[r²SCAN] tetragonal spinel lithium zinc niobate: frequency ω of the strongest infrared-active mode = 649 cm-1, absolute infrared intensity of the most intense band = 1216 km/mol, combined IR intensity of all vibrational modes = 6364 km/mol, maximum polar LO phonon wavenumber = 835 cm-1
[r²SCAN] orthorhombic CaNaAsO4 in Pnma, #62: frequency ω of the strongest infrared-active mode = 764 cm-1, absolute infrared intensity of the most intense band = 539 km/mol, combined IR intensity of all vibrational modes = 3097 km/mol, maximum polar LO phonon wavenumber = 899 cm-1
[r²SCAN] monoclinic Hf3O3N2 in Cm, #8: frequency ω of the strongest infrared-active mode = 448 cm-1, absolute infrared intensity of the most intense band = 3973 km/mol, combined IR intensity of all vibrational modes = 11338 km/mol, maximum polar LO phonon wavenumber = 800 cm-1
[r²SCAN] orthorhombic strontium zirconate in Imma, #74: frequency ω of the strongest infrared-active mode = 222 cm-1, absolute infrared intensity of the most intense band = 1150 km/mol, combined IR intensity of all vibrational modes = 6431 km/mol, maximum polar LO phonon wavenumber = 725 cm-1
[r²SCAN] orthorhombic BaXe5F22As2 in Fmmm, #69: frequency ω of the strongest infrared-active mode = 523 cm-1, absolute infrared intensity of the most intense band = 882 km/mol, combined IR intensity of all vibrational modes = 6290 km/mol, maximum polar LO phonon wavenumber = 718 cm-1
[r²SCAN] SrBiO3 in R-3: frequency ω of the strongest infrared-active mode = 447 cm-1, absolute infrared intensity of the most intense band = 1513 km/mol, combined IR intensity of all vibrational modes = 5125 km/mol, maximum polar LO phonon wavenumber = 557 cm-1
[r²SCAN] Mg3PtO2(BO3)2 in C2/m: frequency ω of the strongest infrared-active mode = 1423 cm-1, absolute infrared intensity of the most intense band = 2184 km/mol, combined IR intensity of all vibrational modes = 9694 km/mol, maximum polar LO phonon wavenumber = 1504 cm-1
[PBEsol+U] rhombohedral PtNiF6 in R-3, #148: frequency ω of the strongest infrared-active mode = 564 cm-1, absolute infrared intensity of the most intense band = 890 km/mol, combined IR intensity of all vibrational modes = 1798 km/mol, maximum polar LO phonon wavenumber = 634 cm-1
[r2SCAN+rVV10 and r2SCAN] rhombohedral InSiTe in R-3m, #166: frequency ω of the strongest infrared-active mode = 148 cm-1, absolute infrared intensity of the most intense band = 171 km/mol, combined IR intensity of all vibrational modes = 196 km/mol, maximum polar LO phonon wavenumber = 289 cm-1
[r²SCAN] α-potassium holmium double tungstate: frequency ω of the strongest infrared-active mode = 606 cm-1, absolute infrared intensity of the most intense band = 1851 km/mol, combined IR intensity of all vibrational modes = 11107 km/mol, maximum polar LO phonon wavenumber = 946 cm-1
[r2SCAN+U and HSE06] monoclinic NiZnAgF6 in C2/c, #15: frequency ω of the strongest infrared-active mode = 402 cm-1, absolute infrared intensity of the most intense band = 495 km/mol, combined IR intensity of all vibrational modes = 2071 km/mol, maximum polar LO phonon wavenumber = 513 cm-1
[r2SCAN+U and HSE06] beta-sodium vanadyl phosphate: frequency ω of the strongest infrared-active mode = 973 cm-1, absolute infrared intensity of the most intense band = 1864 km/mol, combined IR intensity of all vibrational modes = 8302 km/mol, maximum polar LO phonon wavenumber = 1179 cm-1
[r²SCAN] tetragonal PtZnTeO6 in P42nm, #102: frequency ω of the strongest infrared-active mode = 517 cm-1, absolute infrared intensity of the most intense band = 1933 km/mol, combined IR intensity of all vibrational modes = 6410 km/mol, maximum polar LO phonon wavenumber = 774 cm-1
[r²SCAN] CaPdTeO6 in P-31c: frequency ω of the strongest infrared-active mode = 510 cm-1, absolute infrared intensity of the most intense band = 2926 km/mol, combined IR intensity of all vibrational modes = 5300 km/mol, maximum polar LO phonon wavenumber = 696 cm-1
[GGA-PBEsol] GdAlO3 perovskite in Pnma: frequency ω of the strongest infrared-active mode = 425 cm-1, absolute infrared intensity of the most intense band = 780 km/mol, combined IR intensity of all vibrational modes = 4358 km/mol, maximum polar LO phonon wavenumber = 725 cm-1
[r2SCAN and HSE06] monoclinic Cu2Na2TeO6 in C2/m, #12: frequency ω of the strongest infrared-active mode = 428 cm-1, absolute infrared intensity of the most intense band = 1473 km/mol, combined IR intensity of all vibrational modes = 4846 km/mol, maximum polar LO phonon wavenumber = 731 cm-1